alpha-Al₂O₃, complex of an Al vacancy and a C atom occupying an Al lattice site, defect charge +1, electron spin 3/2, point symmetry ~C1
functional: PBEsol on HSE06 geometries
remark: a state with opposed spins is lower; the ground state is unsure
net spin on all the Al atoms: -0.02 electrons
net spin on all the C atoms: 0.00 electrons
net spin on all the O atoms: 3.02 electrons